formula & symmetry & case & method & magnetization M [μ_B/atom] \\
\hline
Zr₄Ir₂Co & R3̄m & (0001) in-plane biaxial strain of +2%, no out-of-plane cell relaxation & GGA-PBEsol & 0.14 \\